Calculated properties

Crystal & Space group & Case & Method & Conduction-band effective mass [mₑ] \\
\hline
Ge4SSe2Te & Pm & +1% equibiaxial strain in (001) & LDA+SOC & 0.21 \\